Computed values

a-Si$_{3}$N$_{4}$ with 4.3 NH$_{2}$/nm² and 4.3 NH/nm², reaction N-H* + Ru(EtCp)2 → N-Ru(EtCp)* + EtCpH (Ru(EtCp)2 = bis(ethylcyclopentadienyl)ruthenium) at a full inhibitor layer of pivalic acid (bound by tBuCOOH + NH2* → C5H9O2* + NH3; 3.4 per nm²), less one molecule per cell,, 1.16 nm² periodic slab, gas held at 10 Pa / transition-state theory on ωB97M-V//r²SCAN+rVV10 (remark: not checked against measurements; a higher saddle may lie on the way; its edge-sharing tetrahedra may be unusually reactive; one patch of a glass that a learned potential made; the slab has a lower form; with estimated vibrations) / Arrhenius activation energy of the reaction from the adsorbed state (250 °C): 4.29 eV / log10 of the rate constant of the reaction from the adsorbed state in s⁻¹ (250 °C): -28.3 / log10 of the reverse rate constant in s⁻¹ (250 °C): 7.8 / log10 of the reaction probability per collision (250 °C): -37.9